## orthorhombic TaReB (Cmcm)
GGA-PBE results
bulk modulus: 313 GPa